{"formula": "amorphous Si3N4 with 4.3 NH2 and 4.3 NH per nm²", "case": "reaction N-H* + MoO2Cl2 → N-MoO2Cl* + HCl at a full inhibitor layer of octylphosphonic acid (bound by OctPO3H2 + NH2* → PC8H18O3* + NH3; 4.3 per nm²), less one molecule per cell,, 1.16 nm² cell", "xc": "rev-vdW-DF2//r²SCAN+rVV10", "remark": "not checked against measurements; its edge-sharing tetrahedra may be unusually reactive; one patch of a glass that a learned potential made; the reference layer relaxed to a lower form; the slab has a lower form", "final-state energy with products adsorbed, relative to reactants at infinite separation [eV]": 0.39}
{"formula": "bare Ir(111) slab", "case": "reaction MoO2Cl2 → MoO2Cl* + Cl* at a full inhibitor layer of (dimethylamino)trimethylsilane (bound by SiMe3(NMe2) → SiC5H14N* + ½ H2; 1.9 per nm²), simulation cell cross-section 1.59 nm²", "xc": "r²SCAN+rVV10", "remark": "not checked against measurements; the inhibitors move aside, over an unknown barrier", "final-state energy with products adsorbed, relative to reactants at infinite separation [eV]": -1.57}
{"formula": "bare W(110) slab", "case": "reaction C4H9S* + H2O → BuSH + OH* at a full inhibitor layer of butanethiol (bound by BuSH → C4H9S* + ½ H2; 6.1 per nm²), A = 1.48 nm², P = 10 Pa", "xc": "transition-state theory on r²SCAN+rVV10", "remark": "this method missed its lab check on layers' densities and losses; includes a rearrangement of the surface; the loss may only thin the layer", "log10 of the net rate per site in s⁻¹ at 150 °C, ignoring competing reactions": -9.7, "log10 of the net rate per site in s⁻¹ at 250 °C, ignoring competing reactions": -6.6, "log10 of the net rate per site in s⁻¹ at 350 °C, ignoring competing reactions": -4.5, "log10 of the net rate per site in s⁻¹ at 450 °C, ignoring competing reactions": -3.1}
{"formula": "pristine TiN(100)", "case": "reaction 2 PC6H6O3* → PC6H6O2* + PC6H5O3* + HO* at a full inhibitor layer of phenylphosphonic acid (bound by PhPO3H2 → PC6H6O3* + ½ H2; 4.5 per nm²), simulation cell cross-section 1.78 nm²", "xc": "optB88-vdW//r²SCAN+rVV10", "remark": "r2SCAN+rVV10 missed its lab check on layers' densities and losses; a higher saddle may lie on the way; other bonds change too", "activation energy barrier [eV]": 1.64}